{"formula": "cristobalite-like GeSe₂", "sg": "I-42d, tetragonal", "case": "Mn at an interstitial site", "xc": "DFT-HSE06", "shortest Mn–Se separation, defect charge +2 [angstrom]": 2.58, "shortest Mn–Se separation, defect charge 0 [angstrom]": 2.50, "shortest Mn–Se separation, defect charge -2 [angstrom]": 2.49}